Calculated properties

We ran r2SCAN+U on SrCo₃P₄O₁₄ [P2₁/c, No. 14] and found that its net spin moment is 0.00 Bohr magnetons per atom. We ran r2SCAN+U on MoIn₂SbO₈ [Cmmm, No. 65] and found that its net spin moment is 0.00 Bohr magnetons per atom. When ZnCr2F12 [P-1] is calculated with r2SCAN+U+rVV10, the net spin moment is 0.13 Bohr magnetons per atom. When Mo₂O₅ [Pmmn, No. 59] is calculated with r2SCAN+U+rVV10, the net spin moment is 0.00 Bohr magnetons per atom. When NbLi₈O₆ [P1̄, No. 2] is calculated with DFT (r2SCAN), the net spin moment is 0.00 Bohr magnetons per atom. When GdSrSi₄N₇ [P6₃mc, No. 186] is calculated with DFT (r2SCAN), the net spin moment is 0.54 Bohr magnetons per atom. When Fe₂CsS₃ [Cmcm, No. 63] is calculated with r2SCAN+rVV10, the net spin moment is 0.00 Bohr magnetons per atom. We ran DFT (r2SCAN) on Cr₄AlSe₈ [F4̄3m, No. 216] and found that its net spin moment is 0.85 Bohr magnetons per atom. We ran r2SCAN+U on FeCsF₄ [P4/nmm, No. 129] and found that its net spin moment is 0.00 Bohr magnetons per atom. When CoFeTa4O12 [Cmmm] is calculated with r2SCAN+U, the net spin moment is 0.00 Bohr magnetons per atom. We ran r2SCAN+U on VMg₃₀CaO₃₂ [P4/mmm, No. 123] and found that its net spin moment is 0.05 Bohr magnetons per atom. We ran r2SCAN+U on MoCrSr₄O₈ [C2/m, No. 12] and found that its net spin moment is 0.00 Bohr magnetons per atom. When CoCrS2 [P-4m2] is calculated with r2SCAN+rVV10, the net spin moment is 0.00 Bohr magnetons per atom. When FeTe₂ [Pa3̄, No. 205] is calculated with DFT (r2SCAN), the net spin moment is 0.00 Bohr magnetons per atom. When Na5OsO6 [C2/m] is calculated with DFT (r2SCAN), the net spin moment is 0.00 Bohr magnetons per atom. When CoKO₂ [P4/nmm, No. 129] is calculated with r2SCAN+U, the net spin moment is 0.00 Bohr magnetons per atom. We ran r2SCAN+U on RuFeSrO₆ [P312, No. 149] and found that its net spin moment is 0.00 Bohr magnetons per atom. We ran r2SCAN+U on V2SiO5 [Fddd] and found that its net spin moment is 0.00 Bohr magnetons per atom. We ran r2SCAN+rVV10 on C₆H₁₈Cl₄MnN₂ [P2₁/c, No. 14] and found that its net spin moment is 0.00 Bohr magnetons per atom. We ran r2SCAN+U on CrCdF₆ [R3̄, No. 148] and found that its net spin moment is 0.25 Bohr magnetons per atom. We ran r2SCAN+rVV10 on B1 PuTe and found that its net spin moment is 0.00 Bohr magnetons per atom. We ran r2SCAN+U on TaCoBa₄O₈ [Cmmm, No. 65] and found that its net spin moment is 0.00 Bohr magnetons per atom. When VS [P63/mmc] is calculated with DFT (r2SCAN), the net spin moment is 0.00 Bohr magnetons per atom. When CoNiCa₂N₂ [Pmmm, No. 47] is calculated with DFT (r2SCAN), the net spin moment is 0.00 Bohr magnetons per atom. We ran r2SCAN+U on melilite-type MnSr₂Si₂O₇ and found that its net spin moment is 0.00 Bohr magnetons per atom. We ran DFT (r2SCAN) on Ni₂GdP₂ [I4/mmm, No. 139] and found that its net spin moment is 0.00 Bohr magnetons per atom. We ran r2SCAN+U on Co₃NiAgO₈ [C2/m, No. 12] and found that its net spin moment is 0.00 Bohr magnetons per atom.